V2Mo3 (R-3m) was studied in DFT (r2SCAN), where its mean atomic volume equals 14.6 Å3/atom.